Calculated properties

Crystal; Case; Theory; Computed energy band gap [eV]; observed
wurtzite-stannite Cu2ZnSiS4; uniaxial [001] strain of +1.5%; GW (G0W0 from r2SCAN); 2.2; unstrained Cu2ZnSiS4 (orthorhombic, wurtzite-derived, Pmn21): band gap = 3.04 eV